At the DFT (r2SCAN) level, a neutral Na vacancy defect (Vac(Na)) in Na₅Tb₄Si₄O₁₆F [No. 82] (site 2a at 0 0 0, Na-rich) shows a formation energy of 4.82 eV.
At the r2SCAN with HSE06 band edges level, a S vacancy defect (Vac(S)) in wurtzite-stannite Cu₂HgGeS₄ [No. 31] (site 2a at 0 0.34 0.09) shows a unpaired electrons (charge 0) of 0.00 and a unpaired electrons (charge -1) of 1.